First-principles data

HSE06 ΔSCF on r2SCAN+rVV10 geometries gives a Zr atom (bonded to 4 Cl, and to F of the surface) of intact adsorbed ZrCl4 on fluorine-terminated (101) surface of α-cristobalite SiO2 with 4.9 F atoms/nm² (surface coverage 0.61 nm⁻²) (remark: not checked against measurements; less sure for a transition metal in a compound) a core-level Zr 3d5/2 binding-energy shift (relative to Zr bonded to 4 Cl in gaseous ZrCl4) of -0.58 eV.